Simulation summary

Formula & System & Method & Remark & ΔE$_B$(Y 3d) relative to the same site in the perfect lattice [eV] & Y 3d core-level shift with respect to the site-averaged pristine bulk value [eV] \\
\hline
C-type yttrium sesquioxide & H–O complex (H$_{i}$–O$_{i}$), charge -1, atom: Y with 1 H at 2.12 Å and 7 O at 2.28 to 2.42 Å, 2.1 Å from the defect & PBEsol ΔSCF on r2SCAN geometries & such values missed their lab check, which had only other elements & -0.22 & -0.25 \\